Task: estimate the PBEsol ΔSCF on r2SCAN+rVV10 geometries result for a Si atom (in ClSi; bonded to Cl, and to 4 Ta of the surface) of reacted Si2Cl6 (split into ClSi (on Ta), 5 × Cl (on Ta) and Si (on Ta)) on adsorbate-free Ta(110) (adsorbed at a surface density of 0.81 × 10¹⁴ per cm²) (remark: its lab check passed, but had no case like this; other products may be lower).
Answer: core-level Si 2p3/2 binding energy (from the Fermi level, calibrated to one measured line) 99.13 eV

Task: estimate the HSE06 ΔSCF on r2SCAN+rVV10 geometries result for a surface Si atom (bonded to 4 N; 0.6 Å below the adsorbate-free surface's top heavy atom) beside reacted SF6 (split into F2S (on N) and 4 × F (on Si)) on pristine β-Si3N4(0001) (adsorbed at a surface density of 0.67 × 10¹⁴ per cm²) (remark: its lab check passed, but had no case like this; the surface is metastable, as it has a lower form; other products may be lower).
Answer: core-level Si 2p3/2 binding energy (from the vacuum level of the adsorbate-free surface, calibrated to one measured line) 107.62 eV and core-level Si 2p3/2 binding-energy shift (relative to the substrate's own line) 0.80 eV

Task: estimate the HSE06 ΔSCF on r2SCAN+rVV10 geometries result for a Si atom (in CH3Cl2Si; bonded to C and 2 Cl, and to O of the surface) of reacted SiMeCl3 (split into CH3Cl2Si (on O and Zr) and Cl (on Zr)) on pristine (-111) facet of m-ZrO2 (adsorbed at a surface density of 0.75 × 10¹⁴ per cm²) (remark: its lab check passed, but had no case like this; other products may be lower).
Answer: core-level Si 2p3/2 binding energy (from the vacuum level of the adsorbate-free surface, calibrated to one measured line) 108.14 eV

Q: What does HSE06 ΔSCF on r2SCAN+rVV10 geometries give for a Si atom (bonded to H and 3 Cl, and to O of the surface) of intact adsorbed SiHCl3 on (0001) face of wurtzite-structure ZnO after hydroxylation, carrying 5.6 OH bridges per nm² (adsorbed at a surface density of 0.92 × 10¹⁴ per cm²) (remark: its lab check passed, but had no case like this; the slab has an unscreened polarization field; the slab's own field lowers the top's lines by roughly 0.2 eV against the substrate's; at best metastable, as a reacted form is lower; a bond of the surface opens)?
A: The core-level Si 2p3/2 binding energy (from the vacuum level of the adsorbate-free surface, calibrated to one measured line) is 106.25 eV.

Q: What does r2SCAN ΔSCF on r2SCAN+rVV10 geometries give for a surface Si atom (bonded to 3 Si, and to Cl of the adsorbate; 0.2 Å above the adsorbate-free surface's top heavy atom) beside reacted SiH2Cl2 (split into ClH2Si (on Si) and Cl (on Si)) on clean Si(111)(2×2), adatom–rest-atom model (adsorbed at a surface density of 0.65 × 10¹⁴ per cm²) (remark: its lab check passed, but had no case like this; the real surface's full reconstruction is left out; other products may be lower)?
A: The core-level Si 2p3/2 binding energy (from the vacuum level of the adsorbate-free surface, calibrated to one measured line) is 105.11 eV, the core-level Si 2p3/2 binding-energy shift (relative to the substrate's own line) is 1.04 eV, the initial-state part of the Si 2p3/2 shift (relative to the substrate's own line) is 1.05 eV and the final-state (screening) part of the Si 2p3/2 shift (relative to the substrate's own line) is -0.01 eV.

Task: estimate the PBEsol ΔSCF on r2SCAN+rVV10 geometries result for a Si atom (bonded to 4 Cl, and to 2 N of the surface) of intact adsorbed SiCl4 on AlN(10-10) with 1 ML of NH2 on Al and 1 ML of H on N (1 ML = one per top-layer atom of that element) (adsorbed at a surface density of 1.08 × 10¹⁴ per cm²) (remark: its lab check passed, but had no case like this).
Answer: core-level Si 2p3/2 binding energy (from the vacuum level of the adsorbate-free surface, calibrated to one measured line) 106.47 eV

Q: What does RPBE ΔSCF on r2SCAN+rVV10 geometries give for a Si atom (bonded to 3 H, and to 3 Mo of the surface) of intact adsorbed SiH3 on adsorbate-free Mo(110) (adsorbed at a surface density of 0.89 × 10¹⁴ per cm²) (remark: its lab check passed, but had no case like this; at best metastable, as a reacted form is lower)?
A: The core-level Si 2p3/2 binding energy (from the Fermi level, calibrated to one measured line) is 99.73 eV.

Task: estimate the r2SCAN ΔSCF on r2SCAN+rVV10 geometries result for a surface Si atom (bonded to 6 Ni, and to Hf of the adsorbate; 1.4 Å below the adsorbate-free surface's top heavy atom) beside reacted HfI4 (split into HfI2 (on Ni and Si), I (on Ni) and I (on Si)) on clean NiSi(010) surface (indexed in Pnma with b as the shortest axis) (adsorbed at a surface density of 0.89 × 10¹⁴ per cm²) (remark: its lab check passed, but had no case like this; the thin slab distorts; the surface is metastable, as it has a lower form; other products may be lower).
Answer: core-level Si 2p3/2 binding energy (from the Fermi level, calibrated to one measured line) 99.50 eV, core-level Si 2p3/2 binding-energy shift (relative to the substrate's own line) -0.07 eV, initial-state part of the Si 2p3/2 shift (relative to the substrate's own line) -0.08 eV and final-state (screening) part of the Si 2p3/2 shift (relative to the substrate's own line) 0.01 eV

Task: estimate the r2SCAN ΔSCF on r2SCAN+rVV10 geometries result for a Si atom (bonded to 4 Cl, and to O of the surface) of intact adsorbed SiCl4 on hydroxyl-covered monoclinic HfO2(001) with a bridging OH density of 7.6 × 10¹⁴ cm⁻² (adsorbed at a surface density of 0.95 × 10¹⁴ per cm²) (remark: its lab check passed, but had no case like this).
Answer: core-level Si 2p3/2 binding energy (from the vacuum level of the adsorbate-free surface, calibrated to one measured line) 108.61 eV

Q: What does r2SCAN ΔSCF on r2SCAN+rVV10 geometries give for a Si atom (bonded to 3 O and C) of intact adsorbed SiPh(OMe)3 on dehydrated a-SiO2 surface carrying free OH groups (1.4 per nm²) alongside strained, exposed Si atoms (adsorbed at a surface density of 0.69 × 10¹⁴ per cm²) (remark: its lab check passed, but had no case like this; one small patch, and a learned potential made the glass; the surface is metastable, as it has a lower form; at best metastable, as a reacted form is lower)?
A: The core-level Si 2p3/2 binding energy (from the vacuum level of the adsorbate-free surface, calibrated to one measured line) is 108.58 eV, the core-level Si 2p3/2 binding-energy shift (relative to the substrate's own line) is -0.23 eV, the initial-state part of the Si 2p3/2 shift (relative to the substrate's own line) is 0.00 eV and the final-state (screening) part of the Si 2p3/2 shift (relative to the substrate's own line) is -0.23 eV.

Q: What does r2SCAN ΔSCF on r2SCAN+rVV10 geometries give for a Si atom (bonded to 2 H and 2 Cl, and to N of the surface) of intact adsorbed SiH2Cl2 on clean, distorted cubic TaN(100) surface (adsorbed at a surface density of 0.65 × 10¹⁴ per cm²) (remark: its lab check passed, but had no case like this; the thin slab distorts; the surface is metastable, as it has a lower form; the slab is probably too thin, so it may be 0.4 eV off; at best metastable, as a reacted form is lower)?
A: The core-level Si 2p3/2 binding energy (from the Fermi level, calibrated to one measured line) is 102.18 eV.

Q: What does HSE06 ΔSCF on r2SCAN+rVV10 geometries give for a Si atom (in H8NSi3; bonded to 3 H and N; Si-N 1.84 Å) of reacted trisilylamine (split into H8NSi3 (on Ga and O) and H (on Ga)) on pristine β-Ga2O3(010) (adsorbed at a surface density of 0.73 × 10¹⁴ per cm²) (remark: its lab check passed, but had no case like this; the surface is metastable, as it has a lower form; other products may be lower)?
A: The core-level Si 2p3/2 binding energy (from the vacuum level of the adsorbate-free surface, calibrated to one measured line) is 107.65 eV.